Formula	Symmetry	Method	Result
ZnInAlTe2Se2	C2	r²SCAN+rVV10	volume 28.6 Å³/atom
YCr2Si2	I4/mmm, No. 139	r²SCAN	mean Bader charge (Y) 1.67 e; mean Bader charge (Cr) 0.43 e; mean Bader charge (Si) -1.27 e